ZnWN<sub>2</sub> (zinc tungsten nitride) (space group P6<sub>3</sub>/mmc, no. 194) by Boltzmann equation in r2SCAN → Wigner coherence term as a fraction of the total lattice thermal conductivity at 300 K (r2SCAN, Boltzmann transport) 1.02 %, κ<sub>L</sub>,max/κ<sub>L</sub>,min at 300 K (r2SCAN, BTE) 3.22, lowest directional κ<sub>L</sub> at 300 K (r2SCAN, phonon BTE) 6.91 W m⁻¹ K⁻¹, ⟨Γ/ω⟩ (phonon BTE, r2SCAN, 300 K) 1.24 %, isotropic average of the lattice thermal conductivity at 300 K at the r2SCAN level 17.16 W m⁻¹ K⁻¹